Calculated properties

[DFT (r2SCAN)] Sc2Nb2C3 (No. 12): states at the Fermi level per eV per atom of its element (Sc 3d) = 0.42, states at the Fermi level per eV per atom of its element (Nb 4d) = 0.46, states at the Fermi level per eV per atom of its element (C 2p) = 0.12